Calculated properties

With r²SCAN (Freysoldt), we obtain for the S dopant in Al36Ga12N48 under an applied strain of −2% a (+/−) depth of -0.350 eV and a correlation energy U of 0.801 eV.